With r2SCAN+rVV10, we obtain for bis(diethylamino)silane adsorbed on OH-terminated amorphous SiO₂ (4.1 OH nm⁻²) (simulation cell cross-section 1.45 nm²) (remark: one patch of a glass that a learned potential made; the reference surface relaxed to a lower form; the slab has a lower form) a change in the cell's dipole moment on adsorption (positive if its positive end points outward) of 0.10 e Å, a zero-point correction to the adsorption energy of 0.05 eV and a harmonic entropy of adsorption (250 °C, 1 bar) of -221 J/(mol K).